First-principles data

Calculations on orthorhombic Mn$_{3}$B$_{4}$ [Immm] with DFT-r2SCAN yield a maximum first-shell Mn–neighbour separation r$_{max}$ of 2.363 Å.
Calculations on SrMn2N3 [Cmcm] with DFT-r2SCAN yield a maximum first-shell Mn–neighbour separation r$_{max}$ of 1.888 Å.
Calculations on monoclinic CrMn$_{2}$I$_{6}$ [C2/m] ((001) in-plane biaxial strain of -0.5%) with r²SCAN+rVV10 yield a maximum first-shell Mn–neighbour separation r$_{max}$ of 2.924 Å and a strain component in the direction normal to (001) of 0.313 %.
Calculations on orthorhombic MnSn$_{6}$ [Cmcm] (external pressure of 1 GPa) with DFT-r2SCAN yield a maximum first-shell Mn–neighbour separation r$_{max}$ of 3.302 Å and a relative volume change of -1.874 %.
Calculations on monoclinic MnIrO$_{4}$ [P2/m] ((100) in-plane biaxial strain of -2%) with r²SCAN+rVV10 (remark: doubtful) yield a maximum first-shell Mn–neighbour separation r$_{max}$ of 1.919 Å and a strain component in the direction normal to (100) of 2.515 %.
Calculations on monoclinic Mn$_{2}$Hf$_{3}$Si$_{4}$ [C2/m] ((001) in-plane biaxial strain of +2.25%) with DFT-r2SCAN yield a maximum first-shell Mn–neighbour separation r$_{max}$ of 2.348 Å and a strain component in the direction normal to (001) of -1.258 %.
Calculations on orthorhombic MnCo$_{4}$Ga$_{3}$ [Pmmm] ((100) in-plane biaxial strain of +0.8%) with DFT-PBEsol yield a maximum first-shell Mn–neighbour separation r$_{max}$ of 2.850 Å and a strain component in the direction normal to (100) of -1.089 %.
Calculations on orthorhombic MnAu$_{5}$ [Pmmn] ((100) in-plane biaxial strain of +2.4%) with DFT-PBEsol yield a maximum first-shell Mn–neighbour separation r$_{max}$ of 3.018 Å and a strain component in the direction normal to (100) of -3.758 %.
With DFT-HSE06, we obtain for monoclinic ordered MgMnS$_{1.5}$Se$_{0.5}$ [Cm] (+1% strain applied along the [001] axis) a maximum first-shell Mn–neighbour separation r$_{max}$ of 2.534 Å and an average lateral strain of -0.329 %.
Calculations on orthorhombic Mn$_{13}$Fe$_{3}$ [Amm2] ((100) in-plane biaxial strain of +2.4%) with DFT-PBEsol (remark: doubtful) yield a maximum first-shell Mn–neighbour separation r$_{max}$ of 2.535 Å and a strain component in the direction normal to (100) of -2.524 %.
With DFT-PBEsol, we obtain for Mg3MnO4 [Pmmm] (-1.6% biaxial strain in the (010) plane) a maximum first-shell Mn–neighbour separation r$_{max}$ of 2.157 Å and a strain component in the direction normal to (010) of 1.318 %.
With DFT-r2SCAN, we obtain for TiMnO4 [P21/c] (+1% biaxial strain in the (001) plane) a maximum first-shell Mn–neighbour separation r$_{max}$ of 1.930 Å and a strain component in the direction normal to (001) of -0.698 %.
With rev-vdW-DF2, we obtain for orthorhombic manganese ditelluride (MnTe$_{2}$) [Cmce] ((001) in-plane biaxial strain of -1.6%) a maximum first-shell Mn–neighbour separation r$_{max}$ of 2.653 Å and a strain component in the direction normal to (001) of 2.040 %.
Calculations on orthorhombic Mn$_{5}$Ni [Amm2] (+3% strain applied along the [010] axis) with DFT-r2SCAN yield a maximum first-shell Mn–neighbour separation r$_{max}$ of 2.523 Å and an average lateral strain of -0.999 %.
With DFT-PBEsol, we obtain for orthorhombic Mn$_{3}$Pt$_{4}$Ni [Cmmm] (+3.6% strain applied along the [100] axis) a maximum first-shell Mn–neighbour separation r$_{max}$ of 2.709 Å and an average lateral strain of -1.079 %.
With DFT-PBEsol, we obtain for orthorhombic Mn$_{2}$NiPdAl$_{4}$ [Pmmm] ((001) in-plane biaxial strain of +3%) a maximum first-shell Mn–neighbour separation r$_{max}$ of 3.298 Å and a strain component in the direction normal to (001) of -2.287 %.